{"compound": "GaAlSe3", "space_group": "Cm", "method": "PET-MAD-S 1.6+D3(BJ) (machine-learned potential)", "bulk modulus [GPa]": 59}
{"compound": "HfTiMo2Si4", "space_group": "C2/m", "system": "(100) face, 12.5 Å film", "method": "DFT (PBEsol)", "work function [eV]": 4.02}